Q: What does WC give for AlB2-type HfB2 (+2.25% (10-10) biaxial strain)?
A: The density of states within about 0.2 eV of the Fermi energy is 0.097 states/eV per atom, the strain energy is 18.61 meV per atom and the mean in-plane normal stress in the tension-positive convention is 13.13 GPa.

Task: estimate the r2SCAN result for NaScMnCl6 in #149.
Answer: min. optical phonon freq. at Γ (imag. as negative) 73.71 cm^-1

Task: estimate the MEAM (force field) result for VPd2 in #71 (-2.4% axial strain in the [001] direction) (remark: without LO-TO splitting).
Answer: highest optical phonon frequency at Γ 266 cm^-1

Task: estimate the HISS+SOC result for K2SnHfSe4 in #10.
Answer: computed bandgap 0.73 eV

Q: What does r²SCAN+rVV10 give for Mg2Pb2SeTe3 in P-4m2?
A: The average volume per atom is 37.9 Å³ per atom.

Task: estimate the PBE0 result for W3MoSe8 in P-6m2 (+2.4% biaxial strain in the (0001) plane).
Answer: computed bandgap 1.71 eV

Task: estimate the r2SCAN result for TaGe2 in #129.
Answer: electron-phonon resistivity at 300 K 27.4 micro-ohm cm
In the lab, TaGe2 (P6222) shows a resistivity of 70.5 μΩ cm (298 K).

Q: What does PET-MAD-S 1.6 (machine-learned potential) give for Cu5Si in #189 (-3% strain along [11-20], no Poisson relaxation)?
A: The min. optical phonon freq. at Γ (imag. as negative) is 131.2 cm^-1.

Task: estimate the MACE-MPA-0 (machine-learned potential) result for Mo2TaVC4 in #166.
Answer: average volume per atom 10.3 Å³ per atom

Task: estimate the HSE06 result for KNaMg2Ge4O10F2 in #12.
Answer: average volume per atom 13.7 Å³ per atom

Task: estimate the SevenNet-l3i5 (machine-learned potential) result for LuCo2B2 in #70.
Answer: bulk modulus B 171 GPa

Q: What does PBEsol give for Sc2ZrMg in #25?
A: The ν (Hill average) is 0.286, the polycrystalline longitudinal elastic wave velocity vl is 5.150 km s⁻¹, the isotropic aggregate VS is 2.820 km s⁻¹ and the Debye characteristic temperature from elastic data is 330.7 K.

Task: estimate the r²SCAN+SOC result for LaScTa2O8 in #5 (-3% (100) biaxial strain).
Answer: computed bandgap 4.19 eV

Q: What does r2SCAN give for Mg2PN3 in #36 (-2% (100) biaxial strain) (remark: without LO-TO splitting)?
A: The highest optical phonon frequency at Γ is 1017 cm^-1.

Q: What does PBEsol give for SnZrSe4 in #82 (remark: without LO-TO splitting)?
A: The highest optical phonon frequency at Γ is 266 cm^-1.

Q: What does BEEF-vdW give for CsTlCu2Br2Cl2 in #5?
A: The hole eff. mass (directional harmonic avg.) is 2.650 mₑ.

Q: What does PBEsol give for ordered Sr2Zn0.5Mg0.5 in #123?
A: The formation energy is -0.07 eV atom⁻¹.

Q: What does r2SCAN give for ordered Hg0.5Zn0.5S in #160?
A: The D_calc is 6.062 g/cm^3, the average nearest-neighbor distance ⟨dNN⟩ is 2.387 Å, the unit-cell edge length a is 3.974 Å, the lattice parameter c is 19.83 Å and the mean bond length between the S site and its 4 nearest neighbours is 2.454 Å.

Q: What does PET-OMAD-S (machine-learned potential) give for T′-La2CuO4 in I4/mmm (-2% biaxial strain in the (001) plane)?
A: The strain energy is 5.166 meV per atom and the mean in-plane normal stress in the tension-positive convention is -2.523 GPa.

Task: estimate the HSE06 result for K6Au4BrCl in #139.
Answer: average electron effective mass 0.31 mₑ

Task: estimate the OFR2 result for Nb2W3C2N3 in #187.
Answer: density of states within about 0.2 eV of the Fermi energy 0.251 states/eV per atom

Q: What does GFN1-xTB (tight binding) give for alpha-Sn in Fd-3m (+1% biaxial strain in the (110) plane)?
A: The strain energy is 2.192 meV per atom and the mean in-plane normal stress in the tension-positive convention is 0.966 GPa.

Task: estimate the r2SCAN result for LiAlTe2 in #140 (remark: doubtful).
Answer: hole eff. mass (directional harmonic avg.) 0.583 mₑ

Q: What does PET-MAD-S 1.6 (machine-learned potential) give for RbIn2BiI6 in #146?
A: The elastic tensor component C44 is 5.31 GPa, the ν (Hill average) is 0.398, the polycrystalline longitudinal elastic wave velocity vl is 1.708 km s⁻¹, the isotropic aggregate VS is 0.702 km s⁻¹ and the Debye characteristic temperature from elastic data is 65.08 K.